Simulation summary

Crystal, Symmetry, System, Theory, Remark, Result
(001)Si/Si3N4 structure, -, Si atom (bonded to 1 N at 1.87 Å and 3 Si at 2.35 to 2.43 Å; 1.9 Å from the defect's centre; 2.3 Å into the Si from the interface) at an N dangling bond (backed by two Si) (charge +1; 0.7 Å into the Si from the interface) in a stack, r²SCAN ΔSCF on HSE06 geometries, atoms' shifts narrowly missed their lab check; one small model of the interface; the frozen core made Si's shifts 12% too large in test molecules, XPS binding-energy shift of Si 2p from the same atom's defect-free value 1.49 eV
clean ruthenium (0001) surface, -, "reaction Hf(MeCp)2Me(OMe) → Hf(MeCp)2(OMe)* + Me* (Hf(MeCp)2Me(OMe) = methoxo(methyl)bis(methylcyclopentadienyl)hafnium) at a full inhibitor layer of butanal (bound by butanal → C4H7O* + ½ H2; 3.8 per nm²), 1.57 nm² cell, gas at 10 Pa", transition-state theory on rev-vdW-DF2//r²SCAN+rVV10, not checked against measurements; with estimated vibrations, log10(k/s⁻¹) from the adsorbed state at 250 °C -4.7
aluminum antimonide (AlSb), -, manganese on the aluminum site, r²SCAN+rVV10 with HSE06 band edges, a further charge may be stable; this method missed its lab check, maximum stable charge state 0.00 e; lowest charge state that is stable -1 e
"H atom transfer from adsorbed AlHCl2 to the Al-terminated θ-CuAl2(001) surface, leaving AlCl2*", -, -, r²SCAN+rVV10//rev-vdW-DF2, the same calculation in rev-vdW-DF2 missed its lab check, activation barrier relative to the adsorbed reactant 0.50 eV; apparent activation energy relative to the gas-phase reactant -1.41 eV
gas-phase dissociative electron attachment e⁻ + HfCpBr3 → HfCpBr2 + Br⁻, -, -, B2GP-PLYP-D3(BJ)//ωB97X-D3(BJ), not checked against measurements, 0 K thermochemical threshold energy 1.24 eV
the gas-phase reaction BiPh3 + H2O → BiPh2(OH) + C6H6, -, -, ωB97M-V//PBE0-D3(BJ), not checked against measurements, "reaction enthalpy ΔHr at T = 298 K -24.6 kJ/mol; reaction Gibbs energy, ΔrG, at T = 298 K and p = 1 bar -32 kJ/mol; reaction Gibbs energy, ΔrG, at T = 500 K and p = 1 bar -38 kJ/mol; reaction Gibbs energy, ΔrG, at T = 700 K and p = 1 bar -45 kJ/mol"
unsupported 16-cation-layer HfO2 (-101) slab cleaved from the monoclinic P21/c phase, -, bare, one-shot HSE06 on r²SCAN+rVV10 orbitals and geometries, not checked against measurements; the k-mesh can miss a band edge, VBM depth below the mean vacuum level of the two faces 7.64 eV; Eea averaged over the two sides 1.94 eV; calculated Eg (counting any surface states) 5.71 eV
dipolar dissociation (DD) channel e⁻ + WOF → O⁻ + [WF]⁺ + e⁻ (gas phase), -, -, ωB97M-V//ωB97X-D3(BJ), not checked against measurements, 0 K thermochemical threshold energy 14.13 eV
amorphous InGaZnO4 of low density (5.53 g/cm³), -, "O atom (neighbours Ga at 1.91 Å (which has 5 O), Zn at 2.01 Å (4 O), Zn at 2.03 Å (4 O), Zn at 2.19 Å (5 O)), defect-free, quenched sample 5", r²SCAN ΔSCF, not checked against measurements; a learned potential made the glass, core-electron binding energy shift ΔCEBE of O 1s from the O mean in the defect-free film 0.10 eV
the gas-phase reaction HfI4 + Si(OH)(OSiH3)3 → Hf(OSi(OSiH3)3)I3 + HI, -, second reactant: a molecular model of a lone silanol; surface modeled: silica, transition-state theory with Eckart tunneling on ωB97M-V//ωB97X-D3(BJ), "not checked against measurements; another of the model's groups binds in the highest saddle, which may lie too low; overstated, as the saddle lies below the reactants", log10 k_HPL at 100 °C (k in cm³/molecule/s) -15.2; log10 k_HPL at 200 °C (k in cm³/molecule/s) -15.6; log10 k_HPL at 300 °C (k in cm³/molecule/s) -15.9; log10 k_HPL at 400 °C (k in cm³/molecule/s) -16.0
"aqueous cleavage of the In-O bond of In(OH)2(H2O)-OZn(OH)(H2O)2 (a cluster model of an oxide of In, Ga, Zn or Sn, such as IGZO or ITO) by HF", -, "3 further explicit waters, etchant at 1 mol/L, a path on which the metal first binds the new group", ωB97M-V/C-PCM//B3LYP-D4, "this method missed its lab check; the change with temperature is unreliable; the metal has fewer neighbors than in many solids, so may react far more easily than its film; the metal may hold too few waters; ωB97M-V's barriers on metals are below measured ones; forms with a further bridge, which can be much lower, were left out", common logarithm of the transition-state theory (TST) rate per bond per second in 1 molar etchant at 80 °C 5.8
"HfO2 (polar orthorhombic, No. 29) doped with In and Nb on 6.25% and 6.25% of the cation sites respectively", -, "stress-free, one quasi-random Hf28In2Nb2O64 cell", r²SCAN+rVV10, -, mean atomic charge of In from Bader analysis 2.03 e; mean atomic charge of Hf from Bader analysis 2.73 e; mean atomic charge of Nb from Bader analysis 2.88 e; mean atomic charge of O from Bader analysis -1.35 e
the reaction Ti(N(CH3)2)Cl2* → Ti(N(CH3)2)Cl* + Cl* on Al-terminated γ-TiAl(110), -, -, rev-vdW-DF2, -, "Ti–Cl distance in the transition state, breaking bond 3.29 Å; ν‡ (magnitude of the imaginary frequency, fixed slab) 62 1/cm; net charge on the adsorbate at the saddle point (Bader partitioning) -1.32 e; ZPVE correction to the forward barrier height -0.04 eV"
substitutional B at a site 4.1 Å below the Cu(111) surface, -, -, rev-vdW-DF2, -, vertical offset of B above the highest atoms of the clean substrate -4.06 Å; shift of B from its lattice site 0.31 Å; minimum B–Cu interatomic distance 2.28 Å; QTAIM charge of B -0.27 e; largest shift in a host atom's position 0.18 Å
hydrogen interstitial (H_i) in a-In-Ga-Zn-O with In:Ga:Zn = 3:2:1, -, "174-atom sample no. 4, Fermi level at the conduction band minimum, against ½H2", HSE06 (relaxed in HSE06), a learned potential made the glass; not checked against measurements, "E_f at the most stable site (q = +1) -1.22 eV; minimum formation energy across sites in the -1 charge state, excluding non-hydride configurations at -1 0.74 eV; E_form at the most stable site (OH beside 2 trapped e⁻, q = -1) 0.14 eV"
aqueous cleavage of the Si-O bond of Si(CH2SiH3)(OH)2-OSiH3 (a cluster model of a low-k film or a silane's monolayer) by HF, -, "3 further explicit waters, etchant at 1 mol/L, an alternative to the lowest path found, associative path", PBE0-D3(BJ)/SMD//B3LYP-D4, this method missed its lab check, activation free energy at 25 °C (largest rise from the reactants or any earlier minimum) 69.2 kJ/mol
PF2(ads) → PF(ads) + F(ads) on CoSi(100) with mixed Co/Si termination, -, -, r²SCAN+rVV10//rev-vdW-DF2, not checked against measurements; the slab's lower magnetic state isn't used, energy of reaction with all species adsorbed separately -0.29 eV
hafnium nitride (HfN), Fm-3m, "bound O–vacancy pair, with the vacancy on the Hf site,, O next to 3 Hf and 4 N, including the vacancy's formation, O taken from O2 gas, removed Hf referred to the pure element", r²SCAN+rVV10 on rescaled r²SCAN geometries, not checked against measurements; a site further from the vacancy may bind it more, heat of solution without zero-point correction 0.62 eV; energy of dissolution (r2SCAN ZPVE included) 0.68 eV
adsorbate-free Ir(111), -, "Si atom (in SiH; bonded to H, and to 3 Ir of the surface; one of 2 alike) of reacted Si2H6 (split into H2Si2 (on Ir) and 4 × H (on Ir)), coverage 0.98 per nm²", r²SCAN on r²SCAN+rVV10 geometries, other products may be lower, "Bader effective charge of silicon in the ground state 1.94 e; Bader charge on Si in the core-hole state, including the charge of the hole 0.55 e; change in adsorbate Bader electron population from the ground state to the core-hole state (overestimates electron transfer) 2.04; range of initial-state Si 2p3/2 core-level shifts among like atoms (max − min) 0.15 eV"
gas-phase reaction SOCl2 → SOCl + Cl, -, -, a collision-limit estimate on CCSD(T)//PBE0-D3(BJ), not checked against measurements, log10 of the upper limit to the high-pressure-limit rate constant (s⁻¹) at 200 °C -5.7; log10 of the upper limit to the high-pressure-limit rate constant (s⁻¹) at 300 °C -1.8; log10 of the upper limit to the high-pressure-limit rate constant (s⁻¹) at 400 °C 1.0
non-crystalline In-Ga oxide of metal composition In:Ga = 3:1, -, "In atom (neighbours O at 2.09, 2.13, 2.19, 2.28, 2.36 and 2.38 Å; nearest metal In at 3.10 Å; 4.92 Å from the defect) at an O vacancy (charge +1; the missing O was bonded to 1 In and 2 Ga; nearest metals Ga at 1.7 Å, In at 2.1 Å, Ga at 2.1 Å, Ga at 3.2 Å and In at 3.2 Å)", r2SCAN, a learned potential made the glass; this form is never the stable one in HSE06, site-projected s spin magnetisation (PAW sphere) 0.003 electrons; p-orbital spin population in the atom's PAW sphere 0.002 electrons; d-orbital spin population in the atom's PAW sphere 0.000 electrons
polar orthorhombic (Pca21) ZrO2 with Sc on 6.25% of the cation sites and Ta on 6.25% of the cation sites, -, "stress-free, one quasi-random Zr28Sc2Ta2O64 cell", r²SCAN+rVV10, not checked against measurements, calculated Eg (counting any defect levels) 4.15 eV
surface reaction RuCl4(ads) + SiCl3(ads) → RuCl3(ads) + SiCl4(ads) on the Ru/Si-terminated (110) surface of CsCl-type RuSi, -, -, harmonic transition-state theory on rev-vdW-DF2, "this method missed its lab check on barriers; the barrier may be too low, as DFT didn't follow the whole path; only an estimate, as no saddle converged", "log10 of the forward rate constant in s⁻¹ at 200 °C, per site at unit coverages -0.8; log10 of the forward rate constant in s⁻¹ at 300 °C, per site at unit coverages 1.6; log10 of the forward rate constant in s⁻¹ at 400 °C, per site at unit coverages 3.3; base-10 logarithm of the per-site reverse rate constant in s⁻¹ at 300 °C and unit coverages 10.7"
reaction MoCp(CO)2(NO)* + H* → Mo(CO)2(NO)* + CpH* on Mo(321), -, -, harmonic transition-state theory on r²SCAN+rVV10//rev-vdW-DF2, "the same calculation in rev-vdW-DF2 missed its lab check on barriers; only an estimate, as no saddle converged; further bonds break past the saddle", "log10 of the forward rate constant in s⁻¹ at 200 °C, per site at unit coverages 0.3; log10 of the forward rate constant in s⁻¹ at 300 °C, per site at unit coverages 2.7; log10 of the forward rate constant in s⁻¹ at 400 °C, per site at unit coverages 4.3; base-10 logarithm of the per-site reverse rate constant in s⁻¹ at 300 °C and unit coverages 4.6"